GGA-PBEsol gives the (100) surface of CeIrGe3 (space group I4mm) (8.7 Å film) a DOS near EF (about ±0.2 eV) of 1.817 states/eV per atom, a spin polarization ratio near the Fermi energy of 70.75 % and a maximum atom-resolved spin moment of 0.665 μB.